Computed values

crystal; symmetry; functional; remark; largest atom-resolved magnetic moment [μB]; J_s [T]; magnetic energy difference ΔE = E_other − E_FM (lowest-energy other order) [meV per magnetic atom]
Ca2GeV2O8; C2/m; r2SCAN+U; the magnetic order is undecided; 0.81; 0.15; 0.0